{"compound": "La3RuSn", "system": "(010) film, about 7 Å thick (on the ordered crystal's own axes)", "method": "HSE", "theoretical VBM–CBM gap [eV]": 0.00}
{"compound": "HfNbInC", "space_group": "#164", "system": "neutral Nb self-interstitial (Nb_i), 32-atom cell, μi = μi(pure element)", "method": "rev-vdW-DF2", "remark": "doubtful: it includes the strain energy of another functional's geometry", "formation enthalpy [eV]": 5.65}